Calculated properties

When a Si dangling bond (backed by two O and one Ge) near the interface of SiO2 on Ge(001) (1.1 Å into the amorphous SiO2 from interface 2, total charge 0, reaction: Si• + HF → Si-F + H) is calculated with RPBE (remark: one path at one site in one model; not checked against measurements), the reaction energy at infinite separation of reactants and products is -0.11 eV.

When a near-interface carbon interstitial in Al₂O₃/4H-SiC(0001) (4.4 Å into the 4H-SiC from interface 1, the Si face, (0001), of 4H-SiC against Al2O3, bonded to 1 C + 2 Si at charge +2, bonded to 1 C + 3 Si at charge -2) is calculated with HSE (remark: one site in one model), the M_tot (spin) for charge state -2 is 0.00 μ_B, the distance from the C atom to its nearest bonded neighbour, C, charge state -2 is 1.475 Å and the Q(C) from IAO analysis, charge state -2 is -0.90 e.